Calculated properties

[harmonic transition-state theory on rev-vdW-DF2] MoCl4* + H* → MoCl3* + HCl* over Mo(110) at an H precoverage of 5.3 per nm², surface cell area 1.12 nm² (remark: this method missed its lab check on clean surfaces' barriers; it may split as it lands; no saddle, and the path may rise further; may be too fast, as any rise to the separated fragments isn't counted): log10 of the forward rate constant in s⁻¹ (200 °C, per site at unit coverages) = -11.7, log10 of the forward rate constant in s⁻¹ (300 °C, per site at unit coverages) = -7.0, log10 of the forward rate constant in s⁻¹ (400 °C, per site at unit coverages) = -3.8